Calculated properties

Zn2STe (space group R3m), Ga on the Zn site (next to 3 S and 1 Te), 7.14% Ga substitution | DFT-PBEsol | net spin moment of the cell: 0.921 μB | largest spin moment on one atom: 0.189 μB
GeBiSbTe4 (space group R3m), sheet, 2-layer stack | HSE06@PBE | calculated band gap: 0.78 eV [experimental value: bulk GeBiSbTe4 (trigonal, R-3m): band gap = 0.2 eV]
Fe4Co (space group I4/m) | DFT-PBE | density of states within about 0.4 eV of the Fermi level: 0.698 states/eV per atom | spin polarisation near the Fermi level: -1.70 % | largest spin moment on one atom: 2.546 μB
Mo2SSe3 (space group P3m1), I on the Se site (site 3 of 3), substituted fraction x = 1/12 | PBE+D3(BJ) | substitution energy: 1.38 eV
NbWS2Se2 (space group P-6m2), neutral interstitial Li atom, relative to the pure elements, supercell of 24 atoms | DFT-PBE (remark: doubtful: it includes the strain energy of another functional's geometry) | defect formation energy: -1.34 eV
In2PSb (11-20) (space group R-3m), 4.0 Å thick film | DFT-PBE | mean distance to the nearest neighbour: 2.635 Å | distance between the film's outermost nuclei: 2.845 Å | shortest distance between two atoms: 2.565 Å
Pt2NiCuAl5 (11-20) (space group P3m1), 6.1 Å thick film | DFT-PBEsol | surface energy: 1.47 J/m²
GeSi2N4 (space group P21/m) | DFT-PBEsol | lattice constant a: 7.742 Å | lattice constant b: 2.965 Å | lattice constant c: 7.772 Å | density: 3.959 g/cm³ | mean distance to the nearest neighbour: 1.749 Å | β of the conventional cell: 119.6 °
RhAl2 (space group P4/mmm) | DFT (LDA) | density of states within about 0.4 eV of the Fermi level: 0.381 states/eV per atom
ZrCuInBi (100) (space group P4/nmm), 6.3 Å thick film | WC (remark: doubtful: it includes the strain energy of another functional's geometry) | surface energy: 1.13 J/m²
Mg3Sn2SiN6 (space group P31m) | PBE+D3 | energy of mixing from MgSnN2 and MgSiN2 in the P3m1 structure: -35.09 meV/atom
Al3As2Sb (100) (space group I-4m2), 4.2 Å thick film | rSCAN | ionization potential: 5.40 eV